With r2SCAN+rVV10, we obtain for an unsupported 6-cation-layer HfO₂ (100) slab cleaved from the monoclinic P21/c phase (top and bottom surfaces each with 1 × (3 O exchanged for 2 N) per 27 Å² cell) (remark: not checked against measurements; the k-mesh can miss a band edge) a bulk-referenced electron affinity (average of the two surfaces) of 1.40 eV.